At the r²SCAN level, PtPdSi (space group Pnma) shows a formation energy of -0.7 eV per atom.
According to PET-OMAD-S (machine-learned potential), Ba2AuAg3Ge4 (space group P-4m2) has a formation energy of -0.4 eV per atom.
According to RPA@r²SCAN, ordered Sn0.5Ge0.5C2 (space group Cm) has a formation energy of 0.8 eV per atom.
According to vdW-DF-cx, RePtS2Se2 (space group Pm) (remark: doubtful: it includes the strain energy of another functional's geometry) has a formation energy of -0.2 eV per atom.
At the MACE-MPA-0 (machine-learned potential) level, Pd5Ni (space group P-62m) shows a formation energy of 0.0 eV per atom.
At the rev-vdW-DF2 level, AsS2 (space group P-3m1) shows a formation energy of -0.1 eV per atom.
At the HSE06 level, CuHg2GaS4 (space group I-42m) shows a formation energy of -0.4 eV per atom.
According to vdW-DF-cx, Ti2WMn3 (space group P4/mmm) (remark: doubtful: it includes the strain energy of another functional's geometry) has a formation energy of -0.3 eV per atom.